Calculated properties

the Mo monomer on Cu(111) with a quarter of the first-layer atoms replaced by Co was studied in transition-state theory on PBEsol (remark: not checked against measurements; functionals disagree on its spin; the added element's arrangement is assumed; the prefactor is assumed, and may be tenfold off), where its rate per path of the adatom exchange mechanism with a surface-layer atom at 25 °C equals 7.2e-08 s⁻¹, its rate per path of the adatom exchange mechanism with a surface-layer atom at 100 °C equals 0.00065 s⁻¹, its rate per path of the adatom exchange mechanism with a surface-layer atom at 250 °C equals 21 s⁻¹ and its rate per path of the adatom exchange mechanism with a surface-layer atom at 400 °C equals 6600 s⁻¹.
a single Au adatom on Al(111) under 3% of biaxial tension was studied in transition-state theory on RPBE with r²SCAN+rVV10's prefactor (remark: not checked against measurements; the prefactor is assumed, and may be tenfold off), where its rate per path of the adatom exchange mechanism with a surface-layer atom at 25 °C equals 2.5e+06 s⁻¹, its rate per path of the adatom exchange mechanism with a surface-layer atom at 100 °C equals 3.6e+07 s⁻¹, its rate per path of the adatom exchange mechanism with a surface-layer atom at 250 °C equals 7.6e+08 s⁻¹ and its rate per path of the adatom exchange mechanism with a surface-layer atom at 400 °C equals 4.2e+09 s⁻¹.